Calculated properties

r2SCAN ΔSCF on r2SCAN+rVV10 geometries predicts that an N atom (in C2H6N; bonded to 2 C, and to Ge of the surface) of reacted Sn(NMe2)4 (split into C6H18N3Sn (on Ge) and C2H6N (on Ge)) on bare Ge(100) p(2×2) surface with tilted dimers (areal coverage of 0.78 per square nanometer) (remark: its lab check passed, but had no case like this; other products may be lower) has a N 1s core-level binding energy (CLBE, from the surface's pre-adsorption vacuum level, aligned to one measured peak) of 402.65 eV.